Calculated properties

When Mg on Si's site next to Mg on Si's site in alpha-quartz SiO2 in P3221 (in its lowest form at each charge) is calculated with DD-r2SCAN (remark: the supercell may bias an open shell's anisotropy; depends on the cell's size; not checked against measurements), the slope of the formation energy with tensile biaxial strain in the (001) plane (charge -1, Fermi level at the valence band top) is -160 meV/%, the slope of the formation energy with tensile strain under uniaxial stress along [100] (charge -1, Fermi level at the valence band top, minimum over orientations) is -85 meV/% and the slope of the formation energy with tensile strain under uniaxial stress along [100] (charge -1, Fermi level at the valence band top, maximum over orientations) is -56 meV/%.

When the Nb_Zr–Y_Zr pair in baddeleyite (zirconia) (lowest-energy configuration for each charge state) is calculated with r2SCAN meta-GGA (remark: the supercell may bias an open shell's anisotropy; not checked against measurements), the slope of the formation energy with tensile biaxial strain in the (001) plane (charge -1, Fermi level at the valence band top) is -99 meV/% and the slope of the formation energy with tensile strain under uniaxial stress along [100] (charge -1, Fermi level at the valence band top) is -64 meV/%.

We ran DD-r2SCAN on F on O's site next to Zr on Al's site in alpha-Al2O3 in R-3c (in its lowest form at each charge) (remark: the supercell may bias an open shell's anisotropy; not checked against measurements) and found that its slope of the formation energy with tensile biaxial strain in the (001) plane (charge +1, Fermi level at the valence band top) is -287 meV/%, its slope of the formation energy with tensile strain under uniaxial stress along [100] (charge +1, Fermi level at the valence band top, minimum over orientations) is -128 meV/% and its slope of the formation energy with tensile strain under uniaxial stress along [100] (charge +1, Fermi level at the valence band top, maximum over orientations) is -72 meV/%.

We ran r2SCAN meta-GGA on the N_O–Sn_Hf pair in monoclinic hafnium oxide (lowest-energy configuration for each charge state) (remark: the supercell may bias an open shell's anisotropy; not checked against measurements) and found that its slope of the formation energy with tensile biaxial strain in the (001) plane (charge +2, Fermi level at the valence band top) is -17 meV/% and its slope of the formation energy with tensile strain under uniaxial stress along [100] (charge +2, Fermi level at the valence band top) is 24 meV/%.

When Fe on Sn's site in rutile SnO2 in P42/mnm (in its lowest form at each charge) is calculated with r2SCAN meta-GGA (remark: the supercell may bias an open shell's anisotropy; not checked against measurements), the slope of the formation energy with tensile biaxial strain in the (001) plane (charge 0) is 25 meV/% and the slope of the formation energy with tensile strain under uniaxial stress along [100] (charge 0) is 5 meV/%.